First-principles data

r²SCAN ΔSCF run on amorphous InGaZnO4 of low density (5.24 g/cm³), In atom (with a share of the trapped electrons; neighbours O at 2.08, 2.21 and 2.25 Å; nearest metal Zn at 2.66 Å; 2.96 Å from the defect) at interstitial H (charge -1; as a hydroxyl; nearest metals Ga at 2.5 Å, In at 2.6 Å, In at 2.9 Å, Ga at 2.9 Å and In at 3.0 Å) (remark: not checked against measurements; a learned potential made the glass; metals trap two of the electrons, and in HSE06 such forms are almost never as stable as charge +1; includes a lasting rearrangement of the glass; without the cell's charged background, about 0.2 eV higher per unit of positive charge) finished: In 3d chemical shift in binding energy, referenced to the average of all In sites in the defect-free film = -0.22 eV